First-principles data

r2SCAN+rVV10 predicts that Si-alloyed BaZrO₃ perovskite with 1 Si on the Zr sublattice per 8 formula units (Cm structure under zero stress) (remark: not checked against measurements; its symmetry isn't settled) has an effective CN of Zr atoms of 5.8, a maximum Zr displacement from the ideal position of 0.10 angstrom, an avg. bond distance for Si of 1.871 angstrom, a minimum bond length around Si of 1.805 angstrom, an effective CN of Si atoms of 5.4 and a maximum Si displacement from the ideal position of 0.11 angstrom.
r2SCAN+rVV10 gives Zr-alloyed PbTiO₃ perovskite with 2 Zr on the Ti sublattice per 8 formula units (single SQS, zero stress, space group P4mm) (remark: not checked against measurements; functionals give different forms of the perovskite cell) an effective CN of Zr atoms of 5.6, a maximum Zr displacement from the ideal position of 0.31 angstrom, an avg. bond distance for Ti of 1.904 angstrom, a minimum bond length around Ti of 1.753 angstrom, an effective CN of Ti atoms of 4.6 and a maximum Ti displacement from the ideal position of 0.37 angstrom.
r2SCAN+rVV10 gives tetragonal (P42/nmc) ZrO₂ with S on 1.56% of the anion sites (unstrained Zr₃₂O₆₃S supercell) an average effective coordination number of Zr of 6.4, a mean bond length of zirconium atoms of 2.147 angstrom, an average effective coordination number of O of 3.2, a mean bond length of oxygen atoms of 2.146 angstrom, an average effective coordination number of S of 3.8 and a mean bond length of sulfur atoms of 2.484 angstrom.
r2SCAN+rVV10 gives ZrO₂, polar orthorhombic Pca21 structure, O sublattice 3.12% vacant with no charge compensation (in its most stable orientation for a coherent match to the (111) plane of the polar polymorph under 0% biaxial strain, Zr₃₂O₆₂ supercell) an average effective coordination number of Zr of 6.5, a mean bond length of zirconium atoms of 2.143 angstrom, an average effective coordination number of O of 3.4 and a mean bond length of oxygen atoms of 2.142 angstrom.